* monoclinic magnesium orthotitanate (Mg2TiO4) (C2/m): TM calculated energy band gap 2.75 eV
* cubic MgScPtAu (F-43m): r²SCAN calculated energy band gap 0.00 eV
* monoclinic HfTiVSi6 (Cm): HSE calculated energy band gap 0.00 eV
* CsScCdBr6 (P312): DD-r2SCANH calculated energy band gap 6.00 eV